Task: estimate the WC result for HfWN2 [P-3m1, No. 164].
Answer: density of states within about 0.2 eV of the Fermi level 0.211 states/eV per atom and mean Fermi velocity 4.372 10⁵ m/s

Task: estimate the SCAN result for CoAuCu2Sn4 [P2/m] (-2% biaxial strain in the (001) plane).
Answer: density of states within about 0.2 eV of the Fermi level 0.445 states/eV per atom

Task: estimate the r2SCAN result for Mg4GaSb [R-3m] (remark: doubtful).
Answer: density of states within about 0.2 eV of the Fermi level 0.140 states/eV per atom

Task: estimate the AM05 result for Ag6ZnSn [Pmm2, No. 25] (+2.4% (100) biaxial strain).
Answer: density of states within about 0.2 eV of the Fermi level 0.322 states/eV per atom

Q: What does PBEsol give for Hg2PI [P3m1, No. 156]?
A: The density of states within about 0.2 eV of the Fermi level is 0.291 states/eV per atom and the mean Fermi velocity is 6.422 10⁵ m/s.

Task: estimate the LDA result for W2NbCN2 [Pm, No. 6] (same cell size and shape as Ta2NbCN2).
Answer: density of states within about 0.2 eV of the Fermi level 0.367 states/eV per atom

Q: What does optB88-vdW give for BAl3Sb4 [Pmm2, No. 25] (3 GPa)?
A: The density of states within about 0.2 eV of the Fermi level is 0.298 states/eV per atom.

Q: What does PBE give for Hf4ZrC2N3 [Imm2] (+3% biaxial strain in the (001) plane, other dimensions held)?
A: The density of states within about 0.2 eV of the Fermi level is 0.255 states/eV per atom, the energy relative to the unstrained cell is 39.18 meV/atom and the mean in-plane stress, positive in tension is 16.28 GPa.

Task: estimate the PBE result for antiperovskite Ni3ZnN.
Answer: density of states within about 0.2 eV of the Fermi level 0.676 states/eV per atom

Q: What does PBEsol give for D023 HfAl3 (under uniaxial strain of -1% in the [001] direction)?
A: The density of states within about 0.2 eV of the Fermi level is 0.288 states/eV per atom, the energy relative to the unstrained cell is 1.096 meV/atom and the uniaxial stress, positive in tension is -1.946 GPa.

Task: estimate the PBE result for W2MoGeSi5 [I4mm, No. 107].
Answer: density of states within about 0.2 eV of the Fermi level 0.099 states/eV per atom

Q: What does r2SCAN give for ZrMoN2 [P-3m1, No. 164]?
A: The density of states within about 0.2 eV of the Fermi level is 0.306 states/eV per atom and the mean Fermi velocity is 3.659 10⁵ m/s.

Task: estimate the PBEsol result for MoAs [I41md, No. 109].
Answer: density of states within about 0.2 eV of the Fermi level 0.702 states/eV per atom, mean Fermi velocity 3.477 10⁵ m/s, shear modulus (Hill average) 90.73 GPa, Young's modulus (Hill average) 237.1 GPa, elastic constant C11 323.5 GPa and elastic constant C12 171.2 GPa

Task: estimate the r2SCAN+D3(BJ)-ATM result for LiGa3 [Pm-3m] (on the lattice of LiAl3).
Answer: density of states within about 0.2 eV of the Fermi level 0.295 states/eV per atom

Q: What does BLYP give for Fe3Co3Si2 [R3m] (+0.5% biaxial strain in the (0001) plane)?
A: The density of states within about 0.2 eV of the Fermi level is 0.494 states/eV per atom, the spin polarisation near the Fermi level is -14.68 % and the largest spin moment on one atom is 2.728 μB.

Task: estimate the PBEsol result for WHf4C5 [R-3m, No. 166].
Answer: density of states within about 0.2 eV of the Fermi level 0.203 states/eV per atom

Q: What does r2SCAN give for FeNbSe4 [P-6m2, No. 187] (under uniaxial strain of +1.5% in the [11-20] direction)?
A: The density of states within about 0.2 eV of the Fermi level is 0.605 states/eV per atom, the spin polarisation near the Fermi level is 7.41 % and the largest spin moment on one atom is 2.509 μB.

Task: estimate the AM05 result for TiMo7 [P2/m, No. 10] (applied [100]–[010] shear of +3.6%).
Answer: density of states within about 0.2 eV of the Fermi level 0.535 states/eV per atom, energy relative to the unstrained cell 8.234 meV/atom and shear stress 4.649 GPa

Task: estimate the PBE result for Sr2RuNbO6 [I4/m, No. 87] (-0.5% (001) biaxial strain).
Answer: density of states within about 0.2 eV of the Fermi level 0.334 states/eV per atom, spin polarisation near the Fermi level -86.03 %, largest spin moment on one atom 0.768 μB, energy relative to the unstrained cell 0.733 meV/atom and mean in-plane stress, positive in tension -1.555 GPa

Q: What does PBEsol give for PdAu [R-3m, No. 166] ((0001) in-plane biaxial strain of +1%, no out-of-plane cell relaxation)?
A: The density of states within about 0.2 eV of the Fermi level is 0.661 states/eV per atom, the mean Fermi velocity is 5.032 10⁵ m/s, the energy relative to the unstrained cell is 3.895 meV/atom and the mean in-plane stress, positive in tension is 3.891 GPa.

Q: What does PBEsol give for TiWN2 [R-3m, No. 166] (3 GPa)?
A: The density of states within about 0.2 eV of the Fermi level is 0.512 states/eV per atom.

Task: estimate the rVV10 result for Ge3SiC2 [P3m1, No. 156] (2 GPa).
Answer: density of states within about 0.2 eV of the Fermi level 0.293 states/eV per atom

Q: What does r2SCAN give for Ti2Rh [I4/mcm] (on the lattice of Zr2Rh)?
A: The density of states within about 0.2 eV of the Fermi level is 1.337 states/eV per atom.

Q: What does PBEsol give for MoCo2 [Fd-3m, No. 227] (-2.4% (001) biaxial strain)?
A: The density of states within about 0.2 eV of the Fermi level is 1.667 states/eV per atom, the spin polarisation near the Fermi level is -14.25 %, the largest spin moment on one atom is 0.445 μB and the mean in-plane stress, positive in tension is -12.49 GPa.